Simulation summary

Within r²SCAN+SOC, the (11-20) surface of La2RhSe (R-3m) (8.2 Å film) is found to have a work function of 2.9 eV.
Within PBEsol+DMFT, rhombohedral Fe3 Ga2 (#166) is found to have a largest lasting moment of a d shell in the paramagnet of 1.594 μB and a largest instantaneous moment of a d shell of 2.228 μB.
hexagonal Cu6 La2 P3 (#189) was studied in PET-OMat-S (machine-learned potential), where its volume equals 16 Å³ per atom.
Within AM05, a (10-10)-oriented surface of 2H delafossite AgAlO2 (12.5 Å thin film) is found to have an electron affinity of 4.0 eV.
Zr substituting for Al in A15 Mo3Al (Pm-3n) (1 in 8) was studied in SCAN (remark: doubtful: it includes the strain energy of another functional's geometry), where its substitution energy equals 2.1 eV.
A neutral Sr vacancy (VSr) (site 1 of 2) in rhombohedral Ge1 Ni1 Sr2 (#160) (28 atoms per supercell) was studied in r2SCAN, where its density of states within about 0.4 eV of the Fermi level equals 0.831 states/eV per atom.
Within PET-OMat-S (machine-learned potential), Pd substituting for Co (PdCo) (next to 4 Co, 2 Ir and 6 Ni) in orthorhombic Co6 Ir1 Ni5 (#65) (1 in every 18 substituted) is found to have a substitution energy of 0.3 eV.
A neutral Al vacancy (VAl) (next to 6 Al, 3 Cu and 3 Ni) in rhombohedral Al2 Cu1 Ni2 (#160) (35-site supercell, all Δμ = 0 relative to the elemental phases) was studied in r²SCAN+rVV10, where its formation energy equals 1.5 eV.
Within r2SCAN, Ta substituting for Nb in NiNbP2 (P63/mmc) (1 in 8) is found to have a lattice constant a of 3.374 Å, a lattice constant c of 11.38 Å, a mean distance from the doped site to its 8 nearest neighbours of 2.611 Å and a change in volume per atom of -0.048 %.
The neutral Ar interstitial (Ar_{i}) in orthorhombic Au1 La1 O1 S1 (#67) (32-site supercell, all Δμ = 0 relative to the elemental phases) was studied in HSE06 (remark: doubtful: it includes the strain energy of another functional's geometry), where its formation energy equals 4.3 eV.
In4GaAlSb6 (P3m1) was studied in SCAN+rVV10, where its formation energy equals -0.1 eV per atom.
Within AM05, tetragonal Al7 Au1 La2 (#99) is found to have a density of states within about 0.4 eV of the Fermi level of 0.407 states/eV per atom.